Computed values

- Ru2Al3 (I4/mmm), Na substituting for Ru, 1 in 10: r2SCAN a-axis lattice constant 3.097 Å, cell parameter along the c axis 14.47 Å, avg. dopant–NN distance (14 neighbors) 2.870 Å, relative change in mean atomic volume 2.721 %
- TbIr2B2 (Fddd), (100) slab, 4.4 Å film: PBEsol mean distance to the closest neighbouring atom 2.160 Å, geometric slab thickness excluding atomic radii 2.831 Å, smallest interatomic separation 1.986 Å
- ordered W0.75Mo0.25S0.5Se1.5 (P3m1): r2SCAN+D3(BJ) calculated largest spacing between adjacent energy levels near the Fermi level 0.572 eV, calculated ε(lowest unoccupied) − ε(highest occupied) 0.572 eV
- LaFeCN (P4/nmm), (100) slab, 5.4 Å film: PBEsol+DMFT largest lasting magnetic moment of any d shell in the paramagnetic regime 1.709 Bohr magnetons, maximum short-time (τ = 0) d-shell moment 2.284 Bohr magnetons, effective mass enhancement 3.005
- Pd2Ga2Cd (P-3m1): PBEsol average volume per atom 17.3 Å3/atom
- WMo9 (P4/mmm), (101) surface, 9.2 Å film: PET-OMAD-S (machine-learned potential) γ_surf 3.51 J m-2
- YAuSi (P63mc): PBEsol electronic density of states near the Fermi level (within about 0.2 eV) 0.441 states/eV per atom
- CaCu2As2 (Cmme), zinc incorporated on the copper sublattice (5-fold site), 1 in 12: LDA (remark: doubtful: it includes the strain energy of another functional's geometry) ΔE_sub 0.20 eV
- InSbS (Cm), sheet, 1 layer: SevenNet-l3i5+D3(BJ) (machine-learned potential) cleavage energy E_cl 0.69 J m-2
- MnZnF4 (P2_1/c): HSE06 (remark: not the ground state) magnetic moment 0.83 μB per atom
- Ca3YNi8 (Cm), neutral vacancy on the calcium sublattice (next to 3 Ca, 12 Ni and 1 Y), 36-atom cell: HSEsol electronic density of states near the Fermi level (within about 0.4 eV) 0.453 states/eV per atom
- BaLa2Pt (R-3m), (11-20) slab, 8.4 Å film: HISS electronic density of states near the Fermi level (within about 0.2 eV) 1.291 states/eV per atom
- YNiP2 (I-4m2): PBEsol wavenumber of the lowest-lying optical phonon at the Brillouin zone centre (negative if imaginary) 171.0 1/cm
- BaAu2GaGe (P4/nmm): r2SCAN electronic density of states near the Fermi level (within about 0.2 eV) 0.429 states/eV per atom
- CaCuIn (P-62m), (10-10) slab, 6.4 Å film: PBEsol (remark: doubtful) electronic density of states near the Fermi level (within about 0.2 eV) 0.529 states/eV per atom
- Pd3Se (Cmcm): HSE06 electronic density of states near the Fermi level (within about 0.4 eV) 0.284 states/eV per atom